According to r2SCAN, the (11-20) face of Cd2HgS2Se (space group P3m1) (4.3 Å film) has an electron affinity of 4.0 eV.
According to revPBE+D3(BJ), the (11-20) face of Li2N2Sn (space group P-3m1) (6.5 Å film) has an electron affinity of 3.4 eV.